Calculations on Cs6AlSb3 (P63/mmc) with r2SCANh yield a computed band gap of 0.18 eV.

Calculations on Cs2NaYH6 (Fm-3m) with HSE06 yield a computed band gap of 3.94 eV.